Computed values

crystal & space group & system & method & remark & ¹¹B isotropic HFCC [MHz] & A$_{dip}$(¹¹B) (A∥ = A$_{iso}$ + 2A_dip) [MHz] \\
\hline
BN & F-43m & C on N's site next to Mg on B's site, charge -1, spin 1/2, about C3v symmetry, nucleus: B with 4 N at 1.54 to 1.57 Å, 3.73 Å from the atom with the most spin, mean of 3 alike & r2SCAN on HSE06 geometries & in a test radical the isotropic part was over 25% off the all-electron value & 7.21 & 1.46 \\